First-principles data

compound, symmetry, functional, cell volume per atom [Å3/atom]
Ag8O3F, P-3m1, BLYP, 15.9